Simulation summary

Q: What does PBEsol+DMFT give for a Pd substitutional on Mn (Pd_Mn) in Cu3Au-type Pt₃Mn (1/8 substitution)?
A: The maximum PM-phase persistent d-shell moment is 3.968 Bohr magnetons and the largest instantaneous d-shell magnetic moment is 4.070 Bohr magnetons.

Q: What does MACE-MPA-0 (machine-learned potential) give for orthorhombic CdPb₄S₅ in Immm?
A: The average volume per atom is 25.9 Å³ per atom.